Relaxed structures from a DFT study of N on O's site near the interface of SiO2 on Si(001)

They can include metastable forms and reference structures, such as a clean host or a free molecule. Learned potentials proposed many of the starting structures, and made any amorphous part.

A periodic cell (H12NO171Si332, charge -1), relaxed in HSE06:
516
Lattice="12.1738 12.1738 0 -12.1738 12.1738 0 -0.3008 0.1299 29.8115" pbc="T T T"
O 0.977 8.326 0.038
O 0.97 20.506 0.035
O 5.981 6.08 0.142
Si -2.793 11.281 0.093
Si 9.374 11.264 0.133
O 5.985 18.258 0.128
O 3.827 13.547 0.261
O -8.354 13.555 0.261
Si 2.469 8.957 0.412
Si 2.467 21.129 0.414
O -1.745 10.12 0.489
Si 2.267 13.104 0.547
O -1.738 22.289 0.515
Si 4.488 5.559 0.65
Si -5.034 10.582 0.631
Si -9.905 13.099 0.569
Si 4.494 17.732 0.637
Si -4.7 6.633 0.678
Si -0.442 7.688 0.65
Si 7.133 10.572 0.656
Si -6.876 14.1 0.728
Si 5.304 14.09 0.719
Si -4.705 18.796 0.7
Si -0.445 19.856 0.653
Si -0.262 3.919 0.77
Si -0.261 16.085 0.763
Si -2.608 3.299 0.927
Si -2.609 15.471 0.929
O -2.299 12.498 1.022
O 9.873 12.502 1.027
Si -9.843 10.982 1.703
Si 2.328 10.988 1.692
Si 3.524 7.347 1.836
Si 3.526 19.517 1.83
Si -4.961 8.606 1.938
Si -1.264 9.451 1.924
Si -6.047 12.253 1.94
Si 6.123 12.253 1.95
Si -1.257 21.611 1.947
Si 1.12 2.438 1.974
Si -0.067 5.884 2.01
Si 7.212 8.595 1.956
Si 1.123 14.608 1.968
Si -0.067 18.048 2.005
Si -3.754 4.986 2.054
Si -7.352 15.919 2.089
Si 4.829 15.917 2.074
Si -3.753 17.151 2.068
Si -2.507 13.573 2.235
Si 9.663 13.579 2.241
Si -6.84 8.017 3.243
Si 0.523 10.421 3.172
Si -7.989 11.563 3.159
Si 4.177 11.561 3.158
Si 0.526 22.591 3.185
Si 2.923 3.147 3.335
Si 1.775 6.648 3.276
Si 5.329 8.013 3.254
Si -3.127 9.102 3.337
Si 2.927 15.321 3.324
Si 1.774 18.82 3.271
Si -1.921 5.564 3.405
Si 9.047 9.097 3.351
Si -5.529 16.464 3.429
Si 6.647 16.467 3.419
Si -1.918 17.737 3.409
Si -0.587 1.784 3.466
Si -4.363 12.865 3.45
Si 7.81 12.865 3.456
Si -0.584 13.957 3.462
Si -6.177 6.187 4.647
Si 1.13 8.556 4.552
Si -7.416 9.805 4.638
Si 4.755 9.808 4.64
Si -8.622 13.397 4.571
Si 3.551 13.399 4.568
Si 1.134 20.724 4.557
Si -1.294 3.684 4.703
Si 2.368 4.924 4.737
Si 5.996 6.185 4.655
Si -3.727 10.964 4.681
Si 8.447 10.964 4.687
Si -0.043 12.11 4.733
Si -1.292 15.854 4.702
Si 2.371 17.095 4.731
Si -0.044 24.285 4.738
Si -2.517 7.355 4.77
Si -4.965 14.659 4.8
Si 7.208 14.664 4.798
Si -2.515 19.523 4.779
Si -0.646 7.978 6.027
Si 2.933 9.161 5.982
Si -5.575 10.371 6.019
Si 6.596 10.371 6.021
Si -10.389 12.787 6.026
Si 1.785 12.787 6.022
Si -6.839 14.011 6.029
Si 5.334 14.014 6.026
Si 4.207 17.709 6.044
Si -0.643 20.15 6.032
Si 2.937 21.333 5.982
Si -3.106 3.078 6.086
Si 0.523 4.311 6.056
Si 4.205 5.534 6.05
Si -4.37 6.743 6.064
Si -1.909 11.56 6.055
Si 10.265 11.56 6.06
Si -3.105 15.251 6.086
Si 0.526 16.483 6.052
Si -4.37 18.914 6.07
Si 1.144 2.459 7.372
Si -3.743 4.91 7.415
Si -0.073 6.141 7.395
Si 3.568 7.358 7.384
Si -4.968 8.563 7.415
Si 7.205 8.563 7.417
Si -1.293 9.761 7.425
Si -9.813 10.969 7.386
Si 2.36 10.971 7.385
Si -6.186 12.198 7.383
Si 5.987 12.201 7.382
Si -2.502 13.406 7.402
Si 9.67 13.408 7.403
Si 1.146 14.632 7.37
Si -7.395 15.853 7.387
Si 4.778 15.855 7.384
Si -3.742 17.08 7.418
Si -0.07 18.311 7.396
Si 3.571 19.53 7.384
Si -1.291 21.933 7.427
Si -0.679 1.862 8.745
Si 2.957 3.081 8.741
Si 1.753 6.73 8.75
Si -4.35 12.815 8.735
Si 7.823 12.816 8.735
Si -0.678 14.035 8.744
Si 2.958 15.255 8.74
Si 1.755 18.902 8.75
Si -1.903 5.527 8.75
Si -6.784 7.941 8.771
Si 5.389 7.942 8.772
Si -3.13 9.148 8.775
Si 0.532 10.4 8.76
Si -8 11.577 8.75
Si 4.174 11.579 8.75
Si -5.572 16.448 8.759
Si 6.601 16.45 8.757
Si -1.901 17.698 8.75
Si -3.13 21.321 8.776
Si 0.533 22.572 8.762
Si -1.278 3.697 10.104
Si 2.37 4.902 10.11
Si -2.538 7.307 10.135
Si 1.122 8.553 10.09
Si -7.389 9.768 10.116
Si 4.784 9.77 10.116
Si -3.738 11.001 10.099
Si 8.435 11.001 10.099
Si -12.249 12.232 10.116
Si -0.075 12.233 10.117
Si -8.613 13.423 10.091
Si 3.561 13.424 10.092
Si -4.941 14.635 10.112
Si 7.231 14.637 10.112
Si -1.276 15.869 10.105
Si 2.372 17.074 10.111
Si -6.188 18.268 10.131
Si 5.986 18.268 10.131
Si -2.537 19.479 10.134
Si 1.123 20.724 10.091
Si 2.946 9.141 11.438
Si -6.783 14.023 11.443
Si 5.391 14.025 11.445
Si 2.947 21.312 11.438
Si -3.114 3.107 11.462
Si 0.565 4.279 11.468
Si 4.168 5.496 11.515
Si -4.361 6.679 11.505
Si -0.697 7.93 11.453
Si -5.564 10.4 11.458
Si 6.609 10.401 11.458
Si -1.916 11.631 11.453
Si 10.257 11.631 11.452
Si -10.43 12.839 11.478
Si 1.745 12.84 11.48
Si -3.112 15.278 11.463
Si 0.568 16.45 11.47
Si 4.169 17.67 11.517
Si -4.359 18.85 11.505
Si -0.696 20.101 11.453
Si -0.038 6.105 12.801
Si 3.528 7.349 12.844
Si -4.988 8.551 12.779
Si 7.186 8.55 12.776
Si -1.343 9.77 12.761
Si -9.844 10.963 12.758
Si 2.329 10.964 12.761
Si -6.178 12.227 12.822
Si 5.995 12.228 12.823
Si -2.495 13.474 12.818
Si 9.675 13.475 12.816
Si -7.371 15.814 12.845
Si 4.803 15.815 12.848
Si -0.035 18.276 12.802
Si 3.53 19.521 12.847
Si -1.343 21.942 12.757
Si 1.183 2.487 12.887
Si -3.734 4.864 12.914
Si 1.185 14.66 12.891
Si -3.73 17.036 12.915
Si -3.187 9.203 14.108
Si 8.987 9.201 14.104
Si 0.499 10.324 14.082
Si -8.036 11.557 14.117
Si 4.138 11.557 14.12
Si 0.499 22.495 14.077
Si -0.683 1.906 14.202
Si -1.824 5.514 14.175
Si 1.734 6.695 14.239
Si -6.802 7.981 14.154
Si 5.37 7.981 14.15
Si -4.348 12.927 14.156
Si 7.825 12.928 14.157
Si -0.68 14.077 14.208
Si -1.818 17.682 14.177
Si 1.736 18.867 14.241
Si -9.127 15.187 14.281
Si 3.049 15.189 14.288
Si -5.6 16.397 14.275
Si 6.573 16.4 14.28
Si -2.459 7.406 15.42
Si -3.803 11.07 15.426
Si 8.367 11.068 15.423
Si -0.101 12.151 15.41
Si -2.456 19.578 15.414
Si -0.104 24.324 15.399
Si -6.199 6.17 15.484
Si 1.053 8.543 15.548
Si -7.4 9.789 15.529
Si 4.772 9.786 15.529
Si -6.202 18.341 15.475
Si 1.055 20.717 15.547
Si -1.259 3.717 15.624
Si 2.498 4.893 15.594
Si -8.587 13.272 15.616
Si 3.589 13.271 15.621
Si -1.251 15.887 15.633
Si 2.501 17.07 15.603
Si -5.032 14.565 15.746
Si 7.139 14.565 15.749
Si -4.233 6.604 16.645
Si -4.233 18.773 16.631
Si -1.891 11.432 16.715
Si 10.282 11.431 16.705
Si 2.837 9.347 16.806
Si -9.335 9.353 16.805
Si -5.735 10.931 16.759
Si 6.436 10.928 16.758
Si -10.405 12.271 16.788
Si 1.775 12.27 16.799
Si -3.294 3.563 16.879
Si 0.673 4.322 16.917
Si -0.923 8.454 16.871
Si -3.291 15.734 16.88
Si 0.683 16.487 16.932
Si -0.921 20.628 16.867
Si 4.306 5.571 17.001
Si -6.647 13.215 16.994
Si 5.526 13.212 17.001
Si 4.308 17.755 17.012
O -3.886 5.074 17.108
O -3.891 17.244 17.094
O -1.435 9.95 17.231
O -1.434 22.125 17.228
O -9.851 10.819 17.299
O 2.327 10.814 17.301
O 0.401 5.77 17.603
O 0.401 17.935 17.614
H -7.378 16.513 17.688
H 4.797 16.525 17.702
O -4.323 7.639 17.901
H -2.135 12.31 17.887
H 10.041 12.312 17.878
O -4.323 19.811 17.884
O 3.086 8.412 18.14
O -5.294 10.162 18.15
O 6.876 10.156 18.149
O 3.093 20.6 18.142
O 1.025 3.329 18.161
O -10.933 12.925 18.18
O 1.263 12.924 18.193
O 1.055 15.498 18.171
O -2.959 3.114 18.416
O -0.833 7.832 18.375
O -2.959 15.292 18.416
O -0.829 20.009 18.37
Si 4.155 7.292 18.646
Si 4.162 19.482 18.655
Si -0.468 6.339 18.839
Si -5.132 8.693 18.815
Si 7.032 8.68 18.797
Si -0.479 18.513 18.838
O 5.549 8.064 18.944
Si 1.563 2.079 19.025
O -1.804 5.459 18.977
O -6.62 8.079 18.962
O -1.824 17.647 18.965
Si 1.574 14.247 19.051
Si -7.591 13.508 19.203
Si 4.592 13.49 19.22
O -9.001 14.35 19.203
O 3.188 14.341 19.238
Si -2.513 4.149 19.591
Si -2.501 16.322 19.593
O -7.878 12.019 19.815
O 4.302 12 19.822
O 3.737 6.706 20.122
O 3.728 18.901 20.129
O 0.403 6.326 20.174
O 7.837 8.831 20.183
O -4.32 8.857 20.193
O -6.593 14.316 20.181
O 5.624 14.269 20.193
O 0.383 18.505 20.179
O 0.768 1.97 20.428
O -3.774 4.649 20.436
O 0.771 14.133 20.443
O -3.759 16.81 20.449
O -1.427 3.399 20.481
O -1.383 15.595 20.453
H -10.046 10.976 20.61
H 2.117 11.007 20.647
O -6.089 17.886 20.808
O 6.081 17.921 20.803
O -4.228 13.586 20.988
H 2.406 7.935 21.071
O 8.702 11.149 21.127
Si -8.723 11.386 21.075
Si 3.454 11.387 21.095
O 10.582 13.036 21.133
O 8 13.644 21.099
H 2.397 20.13 21.065
Si -0.649 2.187 21.174
O -3.421 11.148 21.196
O -1.625 13.091 21.154
Si -0.645 14.379 21.201
Si 4.716 6.344 21.388
Si 4.708 18.538 21.395
Si -4.906 4.928 21.528
Si 8.117 9.696 21.522
Si -5.637 14.174 21.483
Si 6.545 14.195 21.52
Si -4.898 17.072 21.538
Si -4.031 9.705 21.55
Si 0.529 6.951 21.657
O 1.708 8.047 21.72
O -7.957 10.116 21.713
O 4.208 10.094 21.707
Si -3.095 12.649 21.695
Si 9.106 12.609 21.659
Si 0.53 19.129 21.657
O 1.685 20.253 21.698
O -0.86 7.646 22.052
O -5.444 15.658 22.096
O 6.712 15.694 22.095
O -0.858 19.823 22.073
O -7.136 7.707 22.213
O 5.054 7.69 22.199
O -8.861 12.528 22.216
O 3.375 12.529 22.234
O 4.007 5.229 22.31
O -5.446 9.802 22.312
O 6.72 9.798 22.308
O 4.014 17.407 22.307
O -2.99 8.986 22.526
O -2.974 21.209 22.494
O 0.791 5.691 22.635
Si 5.235 9.244 22.601
Si -6.929 9.261 22.607
O -6.346 13.232 22.603
O 0.824 17.882 22.633
O -0.406 2.641 22.704
O 5.873 13.257 22.66
O -0.374 14.894 22.698
O -4.401 5.814 22.781
O -4.408 17.968 22.791
O -2.215 4.548 23.201
Si -1.776 8.226 23.24
Si -7.853 13.308 23.204
Si 4.349 13.312 23.248
O -8.285 14.856 23.171
O 3.918 14.863 23.184
O -2.18 16.765 23.22
Si -1.801 20.406 23.229
O 9.044 12.692 23.275
O -3.292 12.879 23.267
Si 3.874 4.229 23.575
Si 3.885 16.411 23.578
Si -1.171 3.5 23.842
Si -3.216 5.633 23.867
Si -1.169 15.671 23.874
Si -3.216 17.806 23.876
O -2.429 7.01 24.101
O -2.476 19.222 24.102
Si 1.079 5.311 24.168
O -0.866 9.096 24.241
O -7.165 9.428 24.207
O 5.004 9.403 24.201
Si 1.086 17.485 24.167
O -0.915 21.321 24.235
O 2.455 4.502 24.275
O 2.471 16.689 24.281
N -0.93 12.283 24.359
O 11.303 12.404 24.488
Si -2.311 13.087 24.578
Si 9.854 13.099 24.602
O -0.085 4.316 24.712
O -7.94 12.632 24.681
O 4.277 12.642 24.72
O -0.077 16.517 24.729
O -7.136 16.682 24.669
O 5.055 16.71 24.663
O -2.063 2.51 24.75
O -2.083 14.715 24.761
O 1.151 6.653 25.038
O -10.478 11.99 24.981
O 1.742 11.999 24.968
O 1.166 18.846 25.022
O 4.821 7.038 25.153
O 4.838 19.24 25.163
O -3.77 5.092 25.277
O -3.775 17.288 25.292
Si -6.709 8.522 25.475
Si 5.439 8.494 25.472
Si 0.191 12.148 25.511
O -5.088 8.521 25.633
O 7.064 8.496 25.635
Si -11.949 12.145 25.631
Si -0.945 9.416 25.838
Si -9.085 12.276 25.768
Si 3.092 12.276 25.782
Si -0.993 21.536 25.846
Si 4.949 5.598 25.862
O 9.064 12.617 25.903
O -3.255 12.741 25.872
Si 4.96 17.794 25.859
O -2.547 9.459 26.113
O -2.579 21.582 26.137
O -0.116 10.711 26.332
O -0.242 22.909 26.31
Si 1.115 7.373 26.482
O 2.276 8.498 26.521
Si 1.138 19.539 26.473
O 2.272 20.693 26.518
O 0.322 1.296 26.599
O -0.306 8.124 26.638
Si -4.056 9.295 26.63
Si 8.077 9.258 26.647
O 0.356 13.471 26.554
O -0.292 20.296 26.632
O -8.862 11.005 26.734
O 3.345 10.997 26.743
O -9.261 13.562 26.746
Si -4.41 5.064 26.751
O 3.682 5.219 26.769
O 7.474 10.749 26.845
O 2.951 13.554 26.78
Si -4.42 17.225 26.759
O 3.696 17.413 26.766
O -5.895 17.881 26.757
O 6.294 17.896 26.752
O -7.348 8.989 26.893
O 4.817 8.958 26.894
O -4.698 10.762 26.856
Si -3.901 12.139 27.175
Si 8.293 12.095 27.2
O -4.71 15.709 27.214
O 7.477 15.721 27.208
Si -8.845 9.482 27.263
Si 3.321 9.478 27.26
Si 1.562 14.079 27.442
Si -10.608 14.093 27.478
O 1.756 3.539 27.64
O 1.391 6.193 27.588
O 1.771 15.711 27.622
O 1.406 18.37 27.58
Si 2.483 5.001 27.815
O -3.437 5.871 27.77
O 7.296 13.21 27.784
Si 2.492 17.162 27.803
O -3.457 18.039 27.787
O -4.927 13.191 27.855
O -3.969 8.475 28.024
O -4.008 20.637 28.049
O 9.338 11.733 28.381
O -2.836 11.772 28.351
Si -4.894 14.687 28.441
Si 7.299 14.69 28.426
Si -3.422 7.155 28.789
Si -3.438 19.317 28.809
O -9.16 9.394 28.853
O 3.02 9.382 28.855
O -10.887 13.385 28.91
O 1.281 13.41 28.904
H -0.165 4.279 29.171
H -6.147 10.488 29.22
H 6.041 10.486 29.229
H -0.162 16.451 29.166
O 3.171 5.167 29.278
O -6.286 14.809 29.283
O 5.909 14.77 29.267
O 3.178 17.339 29.269
O -1.902 7.408 29.352
O -3.629 15.001 29.391
O 8.564 14.989 29.38
O -1.913 19.594 29.352
